DFT results

r²SCAN gives the (101) surface of BiCuOTe in P4/nmm a γ$_{surf}$ of 0.4 J/m².
r2SCAN+rVV10 gives Zr2Sb2H in P-4m2 a shear modulus μ of 60 GPa and a modulus of elasticity of 145 GPa.